DFT results

orthorhombic Ba2HgAs2 (Pnnm, #58); r2SCAN+rVV10; net spin moment: 0.00 μB per atom
monoclinic CsAsS2 (Cc, #9); r²SCAN; net spin moment: 0.00 μB per atom
V2Pt3 (C2/m); r2SCAN+D4; net spin moment: 0.00 μB per atom
orthorhombic SmSb2Te (Cmcm, #63); r²SCAN (remark: 4f moments left out); net spin moment: 0.00 μB per atom